HSE06 run on CdHfSiO5 in C2/c finished: mean Cd-site bond distance (CN = 5) = 2.426 Å
r2SCAN run on Pd2PtCd2O8 in C2/m finished: mean Cd-site bond distance (CN = 5) = 2.292 Å